Simulation summary

At the rev-vdW-DF2 with spin-orbit coupling level, a 4-monolayer-thick MoS2 film stacked AbA/BcB/AbA/BcB from bottom to top (bottom-up stacking notation, uppercase anions, clamped-ion calculation with symmetric dual-gate doping and 300 K carriers) (remark: not checked against measurements) shows a carrier density in layer 1 from the bottom normalized to the total of 0.3×10¹³ electrons/cm² of 0.17, a carrier density in layer 2 from the bottom normalized to the total of 0.3×10¹³ electrons/cm² of 0.29, a carrier density in layer 3 from the bottom normalized to the total of 0.3×10¹³ electrons/cm² of 0.40, a carrier density in layer 4 from the bottom normalized to the total of 0.3×10¹³ electrons/cm² of 0.14, a carrier density in layer 1 from the bottom normalized to the total of 1×10¹³ electrons/cm² of 0.20 and a carrier density in layer 2 from the bottom normalized to the total of 1×10¹³ electrons/cm² of 0.27. According to rev-vdW-DF2 with spin-orbit coupling, 2L In2S3 (α-In2Se3 type, fourfold sides inward, AcBbA BcCaB) (bottom-up stacking notation, uppercase anions, clamped-ion calculation with symmetric dual-gate doping and 300 K carriers) (remark: not checked against measurements) has a carrier density in layer 1 from the bottom normalized to the total of 0.3×10¹³ electrons/cm² of 0.48, a carrier density in layer 2 from the bottom normalized to the total of 0.3×10¹³ electrons/cm² of 0.52, a carrier density in layer 1 from the bottom normalized to the total of 1×10¹³ electrons/cm² of 0.48, a carrier density in layer 2 from the bottom normalized to the total of 1×10¹³ electrons/cm² of 0.52, a carrier density in layer 1 from the bottom normalized to the total of 3×10¹³ electrons/cm² of 0.48 and a carrier density in layer 2 from the bottom normalized to the total of 3×10¹³ electrons/cm² of 0.52. At the rev-vdW-DF2 level, an R-stacked bilayer of trigonal prismatic MoSe2 with the top-layer anions directly above the bottom-layer metal atoms (bottom-up stacking notation, uppercase anions, clamped-ion calculation with symmetric dual-gate doping and 300 K carriers) (remark: not checked against measurements) shows a carrier density in layer 1 from the bottom normalized to the total of 0.3×10¹³ electrons/cm² of 0.58, a carrier density in layer 2 from the bottom normalized to the total of 0.3×10¹³ electrons/cm² of 0.42, a carrier density in layer 1 from the bottom normalized to the total of 1×10¹³ electrons/cm² of 0.58, a carrier density in layer 2 from the bottom normalized to the total of 1×10¹³ electrons/cm² of 0.42, a carrier density in layer 1 from the bottom normalized to the total of 3×10¹³ electrons/cm² of 0.56 and a carrier density in layer 2 from the bottom normalized to the total of 3×10¹³ electrons/cm² of 0.44.